First-principles data

With r2SCAN ΔSCF on r2SCAN+rVV10 geometries, we obtain for an O atom (in C6H19AlHfN3O2; bonded to H and Al; accepting an H bond from O) of the adsorbed product of the step Al-O-H* + Hf(NMe2)4 → Al-O-Hf(NMe2)3* + HNMe2 (earlier: AlMe3 monomer binds at O-H and loses Me as CH4, then H2O replaces the grafted group's Me with OH, releasing CH4 (twice)) on α-cristobalite SiO$_{2}$(101) with 4.9 Q³ silanols/nm² (coverage 0.61 per nm²) (remark: its lab check passed, but had no case like this; the product may have lower forms) a core-level O 1s binding energy (from the vacuum level of the adsorbate-free surface, calibrated to one measured line) of 537.93 eV, a core-level O 1s binding-energy shift (relative to the substrate's own line) of -0.04 eV, an initial-state part of the O 1s shift (relative to the substrate's own line) of -0.55 eV and a final-state (screening) part of the O 1s shift (relative to the substrate's own line) of 0.51 eV.
Calculations on a surface O atom (bonded to 2 Al; 1.9 Å below the adsorbate-free surface's top heavy atom) beside intact adsorbed InMe3 on amorphous Al2O3 with 7.2 F per nm² (coverage 0.90 per nm²) with PBEsol ΔSCF on r2SCAN+rVV10 geometries (remark: its lab check passed, but had no case like this; one small patch, and a learned potential made the glass; the surface is metastable, as it has a lower form; at best metastable, as a reacted form is lower; a bond of the surface opens) yield a core-level O 1s binding energy (from the vacuum level of the adsorbate-free surface, calibrated to one measured line) of 536.23 eV and a core-level O 1s binding-energy shift (relative to the substrate's own line) of -1.51 eV.
With PBEsol ΔSCF on r2SCAN+rVV10 geometries, we obtain for a surface O atom (bonded to 2 H and Hf; donating an H bond to O; 0.4 Å above the adsorbate-free surface's top heavy atom) beside reacted BuPO3H2 (split into C4H10O3P (on Hf) and H (on O)) on hydroxylated monoclinic HfO2(-111), with 2.3 terminal OH and 2.3 bridging OH per nm² (coverage 0.76 per nm²) (remark: its lab check passed, but had no case like this; other products may be lower) a core-level O 1s binding energy (from the vacuum level of the adsorbate-free surface, calibrated to one measured line) of 538.42 eV and a core-level O 1s binding-energy shift (relative to the substrate's own line) of 3.07 eV.